Computed values

PbZn3S2Se2 (Pm), on the lattice of HgZn3S2Se2 by PBEsol (remark: without LO-TO splitting) -> highest-frequency Γ mode without LO–TO splitting 352 1/cm
Al6P2AsSb3 (P3m1) by r²SCAN+D3(BJ) -> hole effective mass (harmonic mean over directions) 0.298 m₀
PtSi2 (Fm-3m) by MACE-MPA-0 (machine-learned potential) -> formation enthalpy -0.4 eV/atom
Y2NiZnSi2 (Pmm2), under 10 GPa by r²SCAN (remark: doubtful: the cell's symmetry or starting geometry may have kept it from a lower structure) -> cell volume per atom 17 Å³/atom
Ti2CuGe (P4/mmm), (001) plane strained biaxially by -0.5% by r²SCAN+rVV10+SOC -> calculated electronic band gap 0.0 eV
Hf2AlO (P6_3/mmc) by r²SCAN -> cell volume per atom 15 Å³/atom
wurtzite-kesterite Ag2ZnSiS4, -3% [001] uniaxial strain by PBEsol -> lowest ω_opt(Γ) (< 0 if imaginary) 36.71 1/cm
LaCu2B2C (I4/mmm) by MS-PBEl -> cell volume per atom 13 Å³/atom
ZnZrO3 (Pnma) by LDA -> calculated electronic band gap 3.1 eV
Ti4Pt4Sn3Si (P-43m) by TM -> cell volume per atom 19 Å³/atom
SnTi2Te6 (C2/m) by LDA -> cell volume per atom 27 Å³/atom
Y2VPt3 (R-3m) by HSE12s -> total magnetic moment per atom 0.5 μ_B/atom
NaLaLiInCl6 (R3) by PBEsol -> bulk modulus B 20 GPa
Sr2OPo (P4/nmm) by r²SCAN -> lowest ω_opt(Γ) (< 0 if imaginary) 40.45 1/cm, mean high-frequency relative permittivity 5.282, direction-averaged n(0) 2.298
SnGeS4 (I-4), (100) plane strained biaxially by +4.5% by LDA -> calculated direct gap Eg,dir 1.706 eV
WRuRhPt (Pmmm) by PET-OMAD-S (machine-learned potential) (remark: without LO-TO splitting) -> highest-frequency Γ mode without LO–TO splitting 206 1/cm